Computed values

Task: estimate the r2SCAN meta-GGA result for the Mn-Mn pair (Mn on Al's site) in cubic Al (Fm-3m, cubic) (108-site supercell, 3.96 Å apart, on lattice sites 3.99 Å apart, sharing 4 host neighbours, parallel moments) (remark: this method missed its lab check on indium's pairs in Cu and Ag; may not be converged with the k-mesh).
Answer: binding energy (positive if they attract) 0.022 eV